First-principles data

| formula | space group | system | functional | remark | result |
|---|---|---|---|---|---|
| NH2NH* fragmentation step giving NH2* + NH* on an Mo(110) slab | - | - | optB88-vdW//rev-vdW-DF2 | not checked against measurements | energy change of the surface reaction, each species adsorbed on its own -2.35 eV |
| 1,4-di-tert-butyl-1,4-diazabutadiene adsorbed on hydroxylated α-Al2O3(0001), with 15.3 bridging OH per nm² | - | not dissociated, surface concentration 0.73E14 cm-2 | r2SCAN+rVV10 | not checked against measurements | binding energy to the surface (negative if bound) -0.91 eV |
| ZnEt2 adsorbed on a free monolayer of MoS2, with one top S in 16 missing | - | not dissociated, surface concentration 0.72E14 cm-2 | r2SCAN+rVV10 | not checked against measurements | binding energy to the surface (negative if bound) -0.61 eV |
| HfZrO4 | Pc | F on O's site next to Si on Hf's site, polar orthorhombic phase, Hf and Zr in alternate (001) planes, charge -1, on the O site with 2 Hf at 2.13 to 2.25 Å and 2 Zr at 2.13 to 2.26 Å, atom: Si with 3 O at 1.73 to 1.80 Å, part of the defect | r²SCAN | - | net Bader charge on Si in the ground state 1.85 e |
| OH-terminated α-cristobalite SiO2(101) (single silanols, 4.9 OH/nm²) | - | aniline adsorbed, cell footprint 1.63 nm², gas pressure set to 10 Pa | transition-state theory on r2SCAN+rVV10 | not checked against measurements | log10 θ_eq of the intact molecule at 250 °C, neglecting reactions -5.9 |
| C54 titanium disilicide | - | - | optB88-vdW//rev-vdW-DF2 | - | formation enthalpy at 298 K including harmonic vibrational contributions -0.436 eV atom⁻¹ |
| amorphous In-Ga-Zn oxide (In:Ga:Zn = 3:1:2) | - | O atom (bonded to 3 In and 1 Zn at 1.96 to 2.18 Å), defect-free, quenched sample 1 | r²SCAN | such values missed their lab check; a learned potential made the glass | ¹⁷O QCC (C_Q) 3.25 MHz; EFG asymmetry parameter η 0.11 |
| H-substituted In2O3 (Ia-3, 4.17% of the O sublattice, dopant concentration 1.9×10²¹ cm⁻³) | - | periodic neutral impurities, r2SCAN lattice of the undoped host, spin-orbit coupling neglected | TASK on r2SCAN geometries | not checked against measurements | change in energy with doping of the lowest level arising from valence band edge splitting -0.101 eV; lowest-sublevel spectral weight of the split valence band edge E_v 33 %; doping-induced shift of the second-lowest sublevel of the split valence band edge -0.009 eV; weight of the second-lowest split VBM level in the spectral function 58 % |
| gas-phase reaction RhF4 → RhF3 + F | - | - | a collision-limit estimate on r2SCAN-D4//PBE0-D3(BJ) with Lindemann falloff | not checked against measurements | upper-limit log10 k (k in s⁻¹) at 300 °C with 100 Pa of N2 as bath gas -14.2 |
| a-In–Ga–Zn–O with cation ratio In:Ga:Zn = 1:1:4 | - | O atom (bonded to 1 Ga and 2 Zn; 3.68 Å from the defect) at an O vacancy holding one H (charge -1; as H on metal; the missing O was bonded to 4 Zn; nearest metals Zn at 1.1 Å, Zn at 1.6 Å, Zn at 2.2 Å, Zn at 3.2 Å and Zn at 3.3 Å) | r²SCAN | not checked against measurements; a learned potential made the glass; metals trap two of the electrons, and in HSE06 such forms are almost never as stable as charge +1; includes a lasting rearrangement of the glass; without the cell's charged background, about 0.2 eV higher per unit of positive charge; with the core hole its sign may differ | O 1s BE shift (initial state only) vs. mean O BE of the defect-free film 0.39 eV; initial-state chemical shift of the O 1s XPS binding energy from the same atom's defect-free value 0.12 eV |
| Al adatom on Al-terminated L12 Al3Sc(210) | - | ideal bulk truncation, energetically most favorable termination | RPBE + transition-state theory with r2SCAN vibrations | the same calculation in r2SCAN missed its lab check on pure metals' adatoms; this ideal face wouldn't be stable in equilibrium | base-10 logarithm of the defect diffusion coefficient (cm²/s) across [001] at 300 °C -14.4 |
| NaCu4Sb2 | R-3m, no. 166 | r2SCAN-relaxed structure | PBEsol | - | G/A (ballistic) across (0001) 0.0543 ×10¹⁵ S/m²; G/A (ballistic) across (10-10) 0.481 ×10¹⁵ S/m²; G/A (ballistic) across (11-20) 0.460 ×10¹⁵ S/m²; G/A (ballistic) across (10-11) 0.476 ×10¹⁵ S/m² |
| gas-phase reaction BiH2(OiPr) → BiH2(OH) + propene | - | - | ωB97M(2)//PBE0-D3(BJ) | not checked against measurements | H_TS − H_reactants at 298 K, single step 249.8 kJ mol⁻¹ |
| low-density amorphous structure of InGaZnO4 at 5.53 grams per cubic centimetre | - | Zn atom (bonded to 4 O; 3.59 Å from the defect) at an O vacancy (charge 0; the missing O was bonded to 3 In and 1 Zn; nearest metals In at 1.7 Å, Zn at 2.0 Å, In at 2.5 Å, In at 2.9 Å and In at 2.9 Å) | r²SCAN | such values missed their lab check; a learned potential made the glass; the sign means little, as η is near 1 | ⁶⁷Zn quadrupole coupling constant (C_Q) -20.3 MHz; EFG asymmetry parameter η 0.96 |
| gaseous VOF2 | - | name: difluorooxovanadium | CCSD(T)//ωB97X-D3(BJ) | not checked against measurements | vertical electron affinity 1.58 eV; electron affinity E(optimized neutral) − E(optimized anion) 2.06 eV; negative-ion vertical detachment energy 2.49 eV |
| C at the (11-24)[1-100] symmetric tilt grain boundary of hcp Ru | - | solute concentration at the boundary of 1 atom/0.65 nm² | PBEsol | only its sign in r2SCAN was checked against measurements | effect of solute on work of separation, per solute atom, Rice-Wang (positive = cohesion-enhancing, negative = embrittling), without solute rearrangement to other surface sites -0.24 eV |
| atomic nitrogen adsorbed on iridium (111) with NH preadsorbed at 7.8 per nm² | - | 1.03 nm² surface supercell | RPBE//rev-vdW-DF2 | the same calculation in rev-vdW-DF2 missed its lab check on clean surfaces | formation energy w.r.t. NH3(g) + H2(g) 1.88 eV; change in E_ads with respect to the pristine surface (positive = less strongly bound) 0.97 eV |
| AlN with 41.7% cation-site Sc doping in the layered-hexagonal (h-BN-type) phase, layers held planar | - | fully relaxed, single Al28Sc20N48 SQS | r²SCAN | - | lattice parameter a 3.470 Å; c 4.316 Å |
| Si–N bond cleavage in the silicon nitride cluster model Si(NHSiH3)3-NH2 by HF with HCl in aqueous solution | - | 3 extra explicit H2O, [preassociated etchant] = 1 M, associative mechanism | ωB97M-V/SMD//B3LYP-D4 | this method missed its lab check; in ωB97M-V/SMD it lies below a neighboring minimum, so is no barrier from that side | ΔG(separated reactants → TS2) at 25 °C (H transfer) -60.1 kJ mol⁻¹ |
| clean W(110) | - | reaction Mo(cht)(CO)3 → C10H7MoO3* + H* (by C-H scission; Mo(cht)(CO)3 = tricarbonyl(cycloheptatriene)molybdenum) at a full inhibitor layer of aniline (bound by aniline → C6H6N* + ½ H2; 2.0 per nm²), less one molecule per cell,, cell footprint 1.48 nm², gas pressure set to 10 Pa | transition-state theory on optB88-vdW//r2SCAN+rVV10 | not checked against measurements; with estimated vibrations | log10 of the site-normalized net reaction rate in s⁻¹ at 150 °C, with competing channels neglected 4.2; log10 of the site-normalized net reaction rate in s⁻¹ at 250 °C, with competing channels neglected 4.1; log10 of the site-normalized net reaction rate in s⁻¹ at 350 °C, with competing channels neglected 4.1 |
| gallium nitride (GaN) | - | Ni_i center, N↑ − N↓ equivalent to 2 μB at q = +2 and 1 μB at q = +1 | HSE06 + one-dimensional multiphonon theory | other routes probably dominate; such values missed their lab check badly, and real capture can be far faster | direct multiphonon electron capture cross-section at room temperature, charge state +2 3.8e-21 cm²; direct multiphonon electron capture cross-section at 150 K, charge state +2 1.5e-21 cm²; direct multiphonon electron capture cross-section at 450 K, charge state +2 1.2e-20 cm²; electron trapping coefficient at room temperature via direct multiphonon emission, trap charge state +2 prior to capture 1e-13 cm³/s; thermal activation energy of σ_n near 300 K, electron capture at q = +2 0.06 eV |
| β-Si3N4(0001) with 6.0 OH and 6.0 NH per nm² | - | Cl atom (bonded to Hf; accepting an H bond from N, accepting an H bond from O; one of 4 alike) of intact adsorbed HfCl4, coverage 0.67 per nm² | PBEsol ΔSCF on r2SCAN+rVV10 geometries | not checked against measurements; the surface is metastable, as it has a lower form; a bond of the surface opens | Cl 2p3/2 core-electron binding energy shift (ΔCEBE) relative to Cl bound to Hf in an isolated HfCl4 molecule -1.71 eV |
| sinoite (disilicon dinitride oxide) | - | C_N–C_N pair, charge state 0, C1 symmetry | RPBE at r2SCAN's lattice | - | average distance between one of the two defect C atoms and 3 neighboring Si atoms 1.811 Å; d_avg(C–Si) for the second of two defect C atoms (3 Si neighbors) 1.818 Å |
| V_O near the Al2SiO5/GaN(0001) interface | - | 0.8 Å into the amorphous Al2SiO5 from interface 1, the Ga face, (0001), of GaN against Al2SiO5, total charge +1, reaction: H in the O vacancy → the vacancy + H on a nearby anion | r2SCAN + transition-state theory with a kT/h prefactor | one path at one site in one model; not checked against measurements | log10 of the ZPE-corrected forward rate constant in s⁻¹ at 125 °C -17.9; log10 of the ZPE-corrected forward rate constant in s⁻¹ at 400 °C -5.1 |
| V_O near the a-HfO2/a-Al2O3 interface | - | 5.0 Å into the amorphous Al2O3 from interface 1, total charge 0, reaction: the O vacancy + H2 → 2 H on its cations | HSE06 | one path at one site in one model; may include a change elsewhere in the stack; not checked against measurements | E_a (forward) 0.40 eV; reverse reaction barrier 3.49 eV; ΔE = E_final − E_initial -3.09 eV |
| MeOH adsorbed on a free monolayer of WSe2 | - | coverage 0.66 per nm², intact | RPBE-D3//r2SCAN+rVV10 | not checked against measurements | binding energy to the surface (negative if bound) -0.23 eV |
| polar o-Hf0.5Zr0.5O2 co-doped on the cation sublattice with In (6.25%) and Ta (6.25%) | - | fully relaxed, single Hf14Zr14In2Ta2O64 SQS | PBEsol | not checked against measurements | ε_∞ (mean) 5.37 |
| Ti-doped polar orthorhombic ZrO2 (Pca2₁) with Ti on 6.25% of cation sites | - | -3% biaxial strain relative to the polar phase's (111) plane, lowest-energy orientation for this phase, one Zr30Ti2O64 SQS cell | r²SCAN | not checked against measurements | energy relative to the polar o-phase (Pca2_1) film -0.9 meV per formula unit |
| the gas-phase reaction SiH3OCH3 → SiHOCH3 + H2 | - | - | r2SCAN-D4//PBE0-D3(BJ) | the same calculation in ωB97M-V missed its lab check on main-group barriers | transition-state enthalpy relative to reactants at 298 K, one step 246.7 kJ mol⁻¹ |
| Y-doped wurtzite Al0.83Sc0.17N with Y on 16.7% of cation sites | - | zero stress, single Al32Sc8Y8N48 SQS, monodomain state | r2SCAN+rVV10 | this method missed its lab check | piezoelectric charge coefficient (d33) 18.0 pm/V; piezoelectric charge coefficient (d31) -7.1 pm/V; piezoelectric charge coefficient (d15) -3.9 pm/V; clamped-film piezoelectric coefficient d33,f along c 10.03 pm/V |
| the gas-phase dissociative ionization e⁻ + MoFCl3 → MoFCl2 + Cl⁺ + 2 e⁻ | - | - | r2SCAN-D4//ωB97X-D3(BJ) | not checked against measurements | 0 K thermochemical threshold energy 16.65 eV |
| silicon (Si) | - | Mg_Si center, charge 0, spin 1, about C3v symmetry, nucleus: Si with 4 Si at 2.35 to 2.36 Å, 5.81 Å from the atom with the most spin, mean of 6 alike | r2SCAN on HSE06 geometries | - | integrated spin magnetization in the atom's Voronoi volume 0.016 electrons |